Simulation summary

Q: What does r2SCAN+rVV10 give for monolayer MoS2 on a polar monolayer of α-In2Se3 (√7×√7 on 2×2 cells, rotated by 19°, the polar layer strained to fit) (remark: not checked against measurements)?
A: The biaxial strain of the α-In2Se3 layer is 4.16 %, the magnitude of the electrostatic potential step across a lone α-In2Se3 layer on this lattice is 1.273 V and the biaxial strain of the MoS2 layer is 0.00 %.